| Crystal | Space group | Case | Functional | Remark | Result |
|---|---|---|---|---|---|
| AlMoNbTi | #99 | - | r2SCAN meta-GGA | - | volume 16 Å³/atom |
| PdHf8 | #139 | P = 3 GPa | r2SCAN meta-GGA | - | density of states within about 0.2 eV of the Fermi level 1.306 states/eV per atom |
| Ti2RuSi2 | Immm | +1.6% biaxial strain in the (001) plane | PET-OMat-S (machine-learned potential) | - | energy relative to the unstrained cell 9.390 meV/atom; mean in-plane stress, positive in tension 5.998 GPa |
| aluminum tetraoxycarbide | #36 | under biaxial strain of +1% in the (001) plane, other dimensions fixed | DFT (PBEsol) | - | calculated band gap 3.7 eV |
| PtTiO4 | #109 | same cell size and shape as SnPtO4 | HSE06 hybrid DFT | - | calculated smallest direct gap 2.173 eV |
| MgRhCu2 | I-4m2 | - | PET-OMAD-S (machine-learned potential) | without LO-TO splitting | highest zone-center phonon frequency 321 cm-1 |
| AlLaLi2O4 | #121 | - | DFT-LDA | - | formation energy -3.1 eV/atom |
| AlGaIn3As5 | #8 | - | DFT (PBEsol) | - | shear modulus (Hill average) 31.31 GPa; Young's modulus (Hill average) 80.16 GPa; Poisson's ratio (Hill average) 0.280; Vickers hardness (empirical estimate) 4.729 GPa; longitudinal speed of sound in a polycrystal 4.422 km/s; transverse speed of sound in a polycrystal 2.445 km/s |
| TiMo7 | P4/mmm | - | r2SCAN meta-GGA | - | density of states within about 0.2 eV of the Fermi level 0.476 states/eV per atom |
| HgPbS2 | P-4m2 | at 1 GPa | r2SCAN meta-GGA | without LO-TO splitting | highest zone-center phonon frequency 259 cm-1 |
| InCuAuHf | #216 | - | HSE06 hybrid DFT | - | density of states within about 0.2 eV of the Fermi level 0.285 states/eV per atom; mean Fermi velocity 8.369 10⁵ m/s |
| CaZn3SeTe3 | R3m | +1.6% biaxial strain in the (0001) plane, other dimensions held | r2SCAN meta-GGA | - | lowest optical phonon at the zone centre (negative if imaginary) 24.09 cm⁻¹; mean electronic relative permittivity 6.567; long-wavelength refractive index (mean over directions) 2.563 |